Simulation summary

- Hf3Zr2N5 (Immm), C substituting for N (site 3 of 3), 20% C: r2SCAN density of states N(E) averaged over approximately EF ± 0.4 eV 0.281 states/eV per atom
- trigonal WTaS3Te (P3m1), neutral tellurium-on-tungsten antisite, 24-atom cell: LDA density of states N(E) averaged over approximately EF ± 0.4 eV 0.488 states/eV per atom
- Co2NiSi6 (P-3m1): PBEsol density of states N(E) averaged over approximately EF ± 0.4 eV 0.233 states/eV per atom
- monoclinic Ni3PdSi4 (Pm): PBEsol density of states N(E) averaged over approximately EF ± 0.4 eV 0.287 states/eV per atom
- NbSi2C3 (I-4m2), V substituting for Nb, 1 in 5: PBEsol density of states N(E) averaged over approximately EF ± 0.4 eV 0.370 states/eV per atom, DOS spin polarization near EF 13.88 %, net spin magnetisation per cell 1.382 μ_B, maximum atom-resolved spin moment 0.770 μ_B
- tetragonal NbVO4 (I4_1md): PBEsol density of states N(E) averaged over approximately EF ± 0.4 eV 0.408 states/eV per atom, DOS spin polarization near EF 76.04 %, maximum atom-resolved spin moment 1.285 μ_B
- PtPdGe2 (Pmn21), neutral Pt vacancy, 32-atom cell: r2SCAN density of states N(E) averaged over approximately EF ± 0.4 eV 0.282 states/eV per atom
- trigonal NbVSe2S2 (P3m1), arsenic-on-selenium substitution (next to 3 Nb), 1 in 8: vdW-DF-cx density of states N(E) averaged over approximately EF ± 0.4 eV 0.612 states/eV per atom, DOS spin polarization near EF 14.19 %, maximum atom-resolved spin moment 0.798 μ_B
- tetragonal CdAl2 (I4/mmm), neutral aluminum-on-cadmium antisite, 27-atom cell: r2SCAN density of states N(E) averaged over approximately EF ± 0.4 eV 0.373 states/eV per atom
- hexagonal Ga3Hf5 (P6_3/mcm), germanium-on-gallium substitution, 8.33% Ge: AM05 density of states N(E) averaged over approximately EF ± 0.4 eV 0.673 states/eV per atom
- tetragonal Sr5Si2Se (P4/mmm): AM05 density of states N(E) averaged over approximately EF ± 0.4 eV 0.620 states/eV per atom
- trigonal NbTaC (P3m1), neutral native tantalum interstitial, 27-atom cell: PBEsol density of states N(E) averaged over approximately EF ± 0.4 eV 0.405 states/eV per atom
- tetragonal AgCuRu (I4mm): PBE density of states N(E) averaged over approximately EF ± 0.4 eV 0.893 states/eV per atom
- orthorhombic Sn2CdPb3TeSe5 (Cmmm): WC density of states N(E) averaged over approximately EF ± 0.4 eV 0.091 states/eV per atom
- tetragonal NiCo3Si8 (I4/mmm): PBE density of states N(E) averaged over approximately EF ± 0.4 eV 0.260 states/eV per atom
- rocksalt hafnium nitride, sulfur-on-nitrogen substitution, 1 in 16: LDA density of states N(E) averaged over approximately EF ± 0.4 eV 0.295 states/eV per atom
- Ge7C (P-3m1), neutral Ge vacancy (site 5 of 7), 48-atom cell: TPSS density of states N(E) averaged over approximately EF ± 0.4 eV 0.172 states/eV per atom
- Hf2CSn MAX phase, neutral nitrogen interstitial, 32-atom cell: LAK density of states N(E) averaged over approximately EF ± 0.4 eV 0.297 states/eV per atom
- hexagonal Al9AuCoCa (P-6m2), neutral aluminum-site vacancy (2-fold site), 24-atom cell: PBEsol density of states N(E) averaged over approximately EF ± 0.4 eV 0.297 states/eV per atom
- rhombohedral Al6Ga (R-3m), lead-on-aluminum substitution (site 2 of 3), 1 in 24: PBE (remark: doubtful) density of states N(E) averaged over approximately EF ± 0.4 eV 0.370 states/eV per atom
- trigonal Al2Nb3Ti3C4 (P3m1): r2SCAN density of states N(E) averaged over approximately EF ± 0.4 eV 0.312 states/eV per atom
- trigonal ordered In0.5Al0.5P0.5Sb0.5 (P3m1), germanium-on-phosphorus substitution, 1 in 9: PBEsol (remark: doubtful: the average over energy may be far from the value at the Fermi level itself, and can even change the other way) density of states N(E) averaged over approximately EF ± 0.4 eV 0.116 states/eV per atom
- tetragonal MnSn2 (manganese distannide) (I4/mcm), molybdenum-on-manganese substitution, 12.5% Mo: PBE density of states N(E) averaged over approximately EF ± 0.4 eV 0.638 states/eV per atom, DOS spin polarization near EF -15.53 %, net spin magnetisation per cell 15.44 μ_B, maximum atom-resolved spin moment 2.545 μ_B
- trigonal ordered PtTe1.75S0.25 (P3m1): rVV10 density of states N(E) averaged over approximately EF ± 0.4 eV 0.415 states/eV per atom, PtS2–PtTe2 mixing energy (P-3m1 endmembers as reference) 24.33 meV per atom
- CuPt-ordered GaAs0.5Sb0.5 (R3m), sulfur-on-arsenic substitution, 1 in 7: PBE (remark: doubtful) density of states N(E) averaged over approximately EF ± 0.4 eV 0.117 states/eV per atom
- rhombohedral ordered Sn0.5Si1.5GeC (R3m): PBEsol density of states N(E) averaged over approximately EF ± 0.4 eV 0.140 states/eV per atom
- trigonal Ta3ZrHf2N6 (P3m1), neutral hafnium-site vacancy (site 2 of 2), 48-atom cell: r2SCAN+D3(BJ) density of states N(E) averaged over approximately EF ± 0.4 eV 0.240 states/eV per atom
- trigonal Ta2HfC3 (P-3m1), phosphorus-on-carbon substitution (site 2 of 3), 5.56% P: PBE density of states N(E) averaged over approximately EF ± 0.4 eV 0.277 states/eV per atom
- Pt3Al7 (Im-3m), Ge substituting for Al (4-fold site), 7.14% Ge: PBEsol (remark: doubtful) density of states N(E) averaged over approximately EF ± 0.4 eV 0.229 states/eV per atom
- cubic CuPd2Li (Fm-3m), indium-on-palladium substitution, 1 in 16: revPBE density of states N(E) averaged over approximately EF ± 0.4 eV 0.350 states/eV per atom
- Cu2Sb (P4/nmm), P substituting for Sb, 1 in 8: PBE density of states N(E) averaged over approximately EF ± 0.4 eV 0.302 states/eV per atom
- orthorhombic ordered Ta0.75Nb0.25C (Cmmm): PBE density of states N(E) averaged over approximately EF ± 0.4 eV 0.326 states/eV per atom